Calculated properties

r²SCAN run on Ti₃Hf (space group Cmcm) finished: density of states at the Fermi level with spin-orbit coupling = 0.80 per eV per atom, cohesive energy with SOC = 4.95 eV/atom
r2SCAN+rVV10 run on BaSb₂ (space group P2₁/m) finished: density of states at the Fermi level with spin-orbit coupling = 0.08 per eV per atom
r²SCAN run on HfZr2P (space group Cmcm) finished: density of states at the Fermi level with spin-orbit coupling = 0.88 per eV per atom, cohesive energy with SOC = 6.02 eV/atom
r²SCAN run on MnV₃Ta₂ (space group P6₃/mmc) finished: density of states at the Fermi level with spin-orbit coupling = 0.41 per eV per atom, cohesive energy with SOC = 5.53 eV/atom
r²SCAN run on InAu₄Ba₂Si₃ (space group P4̄m2) finished: density of states at the Fermi level with spin-orbit coupling = 0.42 per eV per atom
r²SCAN run on Pt₆Fe₅Mo (space group Immm) finished: density of states at the Fermi level with spin-orbit coupling = 0.55 per eV per atom
r²SCAN run on Ce6Pt11In14 (space group C2/m) finished: density of states at the Fermi level with spin-orbit coupling = 0.62 per eV per atom
r²SCAN run on Ta₁₁O₂ (space group P1) finished: density of states at the Fermi level with spin-orbit coupling = 0.61 per eV per atom, cohesive energy with SOC = 7.41 eV/atom
r2SCAN+rVV10 run on ZnAu2GeTe4 (space group I-42m) finished: density of states at the Fermi level with spin-orbit coupling = 0.12 per eV per atom
r2SCAN+U run on TaMn₆O₁₂ (space group R3̄) finished: density of states at the Fermi level with spin-orbit coupling = 0.19 per eV per atom
r²SCAN run on Sn₆Ni₅Mg₄ (space group R3m) finished: density of states at the Fermi level with spin-orbit coupling = 0.46 per eV per atom
r²SCAN run on Pt₆La₂SiSb (space group Pmmn) finished: density of states at the Fermi level with spin-orbit coupling = 0.38 per eV per atom